DFT results

At the r2SCAN on r2SCAN+rVV10 geometries level, a surface O atom (bonded to H and Si, and to Al of the adsorbate; donating an H bond to O; level with the adsorbate-free surface's top heavy atom) beside intact adsorbed AlMe2(OiPr) on (0001) surface of α-quartz (SiO₂) with 9.7 geminal silanol groups per nm² (adsorbed at a surface density of 0.70 × 10¹⁴ per cm²) shows a ground-state q_Bader(O) of -1.57 e and a net Bader charge of the core-ionized oxygen atom, core-hole charge included of -0.93 e.
At the r2SCAN meta-GGA level, hydrogen interstitial (H_i) in amorphous In-Ga oxide with In:Ga = 1:1 (q = -1, d(H–In) = 1.76 Å, d_min(H···O) = 2.65 Å) (remark: a learned potential made the glass; this method's wavenumbers just missed their lab check) shows a highest harmonic vibrational frequency of H of 1641 cm-1 and a Bader charge of H of -0.37 e.
At the PBEsol (partly with r2SCAN force constants) + T-matrix and Boltzmann transport level, W on the In site (WIn) in IGZO (ZnInGaO₄) (space group R3m) (orientationally averaged, ordered configuration, 1×10²⁰ cm⁻³ defects in the +3 charge state, without scattering by free carriers) (remark: the same calculation in r2SCAN missed its lab check on dopants that give free carriers; the defect's scattering is probably a little low; the change in the bonds probably reaches beyond the atoms calculated; the real, disordered material conducts heat much less well) shows a κ_ph at 300 K for a 20 nm phonon-boundary scattering length of 4.13 W m-1 K-1, a κ_ph at 300 K for a 100 nm phonon-boundary scattering length of 6.29 W m-1 K-1 and a κ_ph at 300 K for a 1000 nm phonon-boundary scattering length of 9.93 W m-1 K-1.
According to r2SCAN meta-GGA, H-decorated (213̄1) twin boundary in hcp Ru (0.93 nm² per solute atom) (remark: not checked against measurements; the host has moments that may be an artifact) has a ΔE_seg,FS from interstitial bulk Ru, minimum-energy site on either fracture surface, negative if bound of -0.99 eV.
At the DD-r2SCAN level, Ga on P's site in zinc-blende InP (space group F-43m) (net spin 1 μB at charge -1 and 0 μB at charge -2) (remark: such values missed their lab check) shows a spectral width of the emission at T = 0 K (h⁺ capture, initial q = -2) of 0.13 eV.
According to ωB97M-V//ωB97X-D3(BJ), the gas-phase dissociation Zr(OiPr)4 → Zr(OiPr)3 + OiPr (remark: not checked against measurements) has a bond dissociation energy (BDE) at 0 K of 4.95 eV.
According to ωB97M-V//ωB97X-D3(BJ), the gas-phase dissociative electron attachment e⁻ + IrMe(CO)4 → Ir(CO)4 + CH3⁻ (remark: not checked against measurements) has a thermodynamic threshold energy at 0 K of 2.32 eV.
At the RPBE on r2SCAN+rVV10 geometries level, a tetragonal P4mm PbTiO₃(001) ferroelectric capacitor with Pt(001) electrodes under short-circuit boundary conditions (17 cation planes thick, ending in PbO, fcc Pt strained to fit the film, abrupt single-domain model, with Ca in place of all the outermost cations at its top interface, at the bottom electrode) (remark: the same calculation in r2SCAN+rVV10 missed its lab check; carriers spilled into the film in r2SCAN+rVV10, so barriers and fields reflect a pinned band edge, not the interface; includes any change in the interface's bonding) shows a change in electron Schottky barrier height on polarization reversal (P away from minus toward the electrode) of 0.06 eV.
According to HSE06 hybrid DFT, Y on the B site (YB) in hexagonal boron nitride (remark: the host's gap may be too narrow) has a (0/+1) level relative to the valence band maximum of 0.64 eV, a donor ionization energy (0/+1) of 4.87 eV, an acceptor ionization energy (−1/0) of 5.06 eV and a (−1/0) level's depth below the conduction band minimum of 0.46 eV.
At the HSE06+D3(BJ)//r2SCAN+rVV10 level, a 4-atom Ru cluster on bare MgO(100) (unreacted with the surface) (remark: the same calculation in r2SCAN+rVV10 missed its lab check; the program warned about an electronic state) shows an energy of the heaped or upright form less the flat-lying form of -0.35 eV.
According to HISS, F on O's site next to interstitial H in monoclinic HfO2 (space group P21/c) (on the O site with 3 Hf neighbours at a mean 2.08 Å, net spin 0 μB at charge +2 and 1 μB at charge +1) (remark: one charge is never the lowest (negative U); the pair isn't bound at some charges; the host also self-traps holes; such values missed their lab check) has a spectral width of the emission at T = 0 K (h⁺ capture, initial q = +1) of 0.56 eV.
According to rev-vdW-DF2//r2SCAN+rVV10, the reaction Y(CH3)* + 2 F* → Y vacancy + YF2(CH3)(g) at a top Y atom (originally bonded to 8 F) on YF₃(010) (lateral cell area of 1.66 nm²) (remark: not checked against measurements) has an etch product desorption energy of 5.40 eV.
According to ωB97M(2) with measured sublimation enthalpies, the reaction MoO2(acac)2(g) + 1/2 N2O(g) → Mo(s) + 7/2 CH3CHO(g) + 3 CO(g) + 1/2 N2(g) (acac: acetylacetonate) (remark: the same calculation in ωB97M-V missed its lab check) has a reaction enthalpy at 298 K of 3.11 eV.
According to rev-vdW-DF2//r2SCAN+rVV10, the reaction CH3* + H* → CH4(g) (recombinative desorption) at two neighbouring atoms of a step's edge (C-CH3 and C-H) on 4H-SiC(0001) with bilayer-height steps and H termination away from the reaction site (2.62 nm² slab cell) (remark: r2SCAN+rVV10 missed its lab check on barriers; a higher saddle may lie on the way; a spin crossing wasn't calculated; its electronic state is in doubt; the saddle covers only part of the step) has a reverse barrier from the adsorbed products of 0.64 eV.
According to optB88-vdW//rev-vdW-DF2, CCHCO adsorbed on the Rh(111) surface (remark: the same calculation in rev-vdW-DF2 missed its lab check) has a ΔE_f (vs. CH₄(g), H₂O(g), H₂(g)) of 3.77 eV.
According to rev-vdW-DF2//r2SCAN+rVV10, InMe3 adsorbed on Si0.5Ge0.5(100), with OH on each dimer's Si and H on its Ge, on alternate sides of the row (coverage 0.82 per nm², reacted: split into InC2H6 (on Ge and O) and CH3 (on Si), 1 In-C bond opened) (remark: not checked against measurements; one random arrangement of the alloy; other products may be lower) has an adsorption energy with surface reaction, referenced to the gas-phase molecule (exothermic negative) of -1.25 eV.
At the optB88-vdW//rev-vdW-DF2 level, SiF(CH₃)₃ adsorbed on the Ir(111) surface (remark: the same calculation in rev-vdW-DF2 missed its lab check) shows a binding energy to the surface (negative if bound) of -0.52 eV and an energy of formation from CH₄(g), SiH₄(g), HF(g) and H₂(g) of -1.29 eV.
According to HSE06-D3(BJ)//r2SCAN+rVV10 with a CCSD(T) cluster correction, the reaction PH3(g) → PH2* + H* (dissociative adsorption) at two bonded surface atoms (bare Ge and bare Ge) on otherwise hydrogen-terminated Ge(110) surface (1.36 nm² slab cell) (remark: not checked against measurements) has an adsorption energy before reaction (negative if bound) of -0.90 eV and a ΔE_rxn from the separated reactants to the product of -1.74 eV.
At the PBEsol (partly with r2SCAN force constants) + T-matrix and Boltzmann transport level, Zr on the In site (ZrIn) in indium(III) arsenide (InAs) (charge state +1, free-carrier scattering neglected, defect concentration 1 × 10²⁰ cm⁻³) (remark: the same calculation in r2SCAN missed its lab check on dopants that give free carriers; the defect's scattering is probably a little low; the host's gap nearly or wholly closes in this functional) shows a phonon heat conductivity at a temperature of 200 K of 17.0 W m-1 K-1, a phonon heat conductivity at a temperature of 400 K of 9.36 W m-1 K-1 and a phonon heat conductivity at a temperature of 600 K of 6.30 W m-1 K-1.
At the r2SCAN meta-GGA level, Sc at the symmetric Σ9 (221)[11̄0] tilt GB in Cu (fcc) (replacing Cu, 5.21 solute atoms per nm²) (remark: the solute changed the boundary's structure) shows a d_min(Sc-Sc) of 2.53 Å, a nearest-neighbor Sc-Cu distance (shortest) of 2.79 Å, a Bader charge of the Sc solute of 1.27 e and a segregation-induced normal expansion of the grain boundary, relative to the undecorated boundary of 0.30 Å.
At the r2SCAN meta-GGA level, Mgᵢ migration in bixbyite indium sesquioxide (space group Ia3̄) (path: the lowest for long-range travel, charge +2) (remark: a rival form or path lies close; not checked against measurements) shows an activation energy for migration under hydrostatic strain, volume change -1.5% of 1.227 eV, an activation energy for migration under hydrostatic strain, volume change +1.5% of 1.021 eV, a diffusion barrier for the most favourable orientation under uniaxial [110] loading, strain -1% of 1.083 eV and a diffusion barrier for the most favourable orientation under uniaxial [110] loading, strain +1% of 1.046 eV.
At the r2SCAN meta-GGA level, C on O's site next to Sr on Hf's site in HfZrO4 (space group Pc) (polar orthorhombic phase, Hf and Zr in alternate (001) planes, charge +4, at a 3-fold site of O, C1 symmetry, atom: the defect's C, with 3 O, 1 Sr, 1 Hf and 1 Zr as neighbours) (remark: the structure changed as it relaxed) shows an on-site IFC along the stiffest principal axis (rest of the lattice fixed) of 79.1 eV/Å², a middle eigenvalue of the on-site force-constant matrix with all other atoms held fixed of 68.9 eV/Å² and a lowest eigenvalue of the single-atom Hessian (all other atoms frozen) of 26.1 eV/Å².
At the HSE06-D3(BJ)//r2SCAN+rVV10 with a ωB97M-V cluster correction level, the etch step (*Si)GeHCl2 + H2O(g) → *SiH + GeHCl2(OH)(g) (H2O breaking the last Ge-Si back bond) on hydrogen-terminated silicon (111) with one Si-H bond per top-layer atom (periodic slab with a lateral area of 1.15 nm²) (remark: r2SCAN+rVV10 missed its lab check on barriers) shows an activation energy from the adsorbed state of 2.21 eV, a TS energy relative to isolated reactants of 1.98 eV and a reverse barrier from the adsorbed products of 1.91 eV.
At the transition-state theory on r2SCAN+rVV10 level, the reaction [C4H7O2]* + Hf(NMe2)4 → NMe2* + [C4H7O2]Hf(NMe2)3 (Hf(NMe2)4 = tetrakis(dimethylamido)hafnium) at a full inhibitor layer of butanoic acid (bound by nPrCOOH + NH2* → C4H7O2* + NH3; 4.3 per nm²) on a-Si₃N₄ with 4.3 NH₂/nm² and 4.3 NH/nm² (1.16 nm² periodic slab, gas held at 10 Pa) (remark: not checked against measurements; from a constrained structure, not a true saddle; its edge-sharing tetrahedra may be unusually reactive; one patch of a glass that a learned potential made; the final products' energy is unknown; the slab has a lower form; with estimated vibrations) shows a log10 of net reaction events per site per second at 150 °C, disregarding competing reactions of -54.7, a log10 of net reaction events per site per second at 250 °C, disregarding competing reactions of -45.5 and a log10 of net reaction events per site per second at 350 °C, disregarding competing reactions of -39.3.